SiSn (R3m) by optB88-vdW (remark: doubtful: the gap is so narrow that the bands may be inverted) => conduction-band effective mass 0.12 m_e